DFT results

Q: What does HSE06 give for a-InGaZnO4 with interstitial O (remark: a learned potential made the glass; not checked against measurements; it may sooner change its charge at most sites; a lower hop is often missed)?
A: The standard deviation over sites of the lowest single-hop barrier (charge 0, the O-O bond passes to another pair of O) is 0.19 eV.